Calculated properties

r²SCAN+rVV10 gives Sc3PbC [Pm-3m] a G-modulus of 86 GPa and a Young's modulus of 203 GPa.
r²SCAN+rVV10 predicts that Ho2O2S [P-3m1] has a G-modulus of 76 GPa and a Young's modulus of 194 GPa.